Within DFT-LDA, a neutral W-on-P antisite defect in a sheet of WPCl (36-atom cell) (remark: doubtful) is found to have a work function Φ of 5.60 eV.
Within GGA-PBE, PbCaRu<sub>2</sub>O<sub>6</sub> (I-42m) is found to have a formation energy of -1.37 eV/atom.
An In-for-W substitution (site 2 of 2) in WSiC<sub>2</sub> (P3m1) (25% In) was studied in rVV10, where its near-Fermi-level density of states (DOS, window half-width ≈ 0.4 eV) equals 0.290 states/eV per atom.
Within SevenNet-0 (machine-learned potential), a (001)-oriented surface of B20 NiSi (4.5 Å film) is found to have a surface energy of 0.74 J m-2.
A (001)-oriented surface of PtPdSe<sub>4</sub> (P2<sub>1</sub>/c) (5.9 Å film) was studied in HSE06@PBE, where its computed E<sub>g</sub> (direct) equals 1.748 eV.
Within RPBE, a (10-10)-oriented surface of TaNb<sub>5</sub>N<sub>6</sub> (P-62m) (8.9 Å film) (remark: doubtful: it includes the strain energy of another functional's geometry) is found to have a surface energy of 2.81 J m-2.
Within PBE+D3(BJ), a Zr-for-Sn substitution in SnPtSe<sub>4</sub> (P-3m1) (1 in 4) is found to have a near-Fermi-level density of states (DOS, window half-width ≈ 0.4 eV) of 0.263 states/eV per atom.
An Al-for-Si substitution (next to 1 Mo, 5 Si and 4 W) in W<sub>3</sub>MoSi<sub>8</sub> (Cmmm) (1 in 24) was studied in r²SCAN, where its near-Fermi-level density of states (DOS, window half-width ≈ 0.4 eV) equals 0.134 states/eV per atom.
A N-for-O substitution (site 1 of 3) in Na<sub>5</sub>MnO<sub>4</sub> (Pmn2<sub>1</sub>) (12.5% N) was studied in GGA-PBE, where its a equals 7.828 Å, its unit cell dimension b equals 6.093 Å, its c-axis length equals 5.930 Å, its mean shortest interatomic distance from the doping site equals 1.732 Å and its change in cell volume per atom equals 0.935 %.
Within GGA-PBE, a Cr-for-Ni substitution (site 3 of 3) in Rb<sub>4</sub>Pd<sub>3</sub>Ni<sub>3</sub>S<sub>8</sub> (C2) (1 in 6) is found to have a substitution energy of 0.02 eV.
A (010)-oriented surface of YScInN<sub>3</sub> (Imm2) (4.7 Å film) was studied in r²SCAN, where its surface energy equals 1.02 J m-2.
A sheet of 1T-CrTe<sub>2</sub> (P-3m1) (2 layers) was studied in DFT-LDA, where its work function Φ equals 5.23 eV.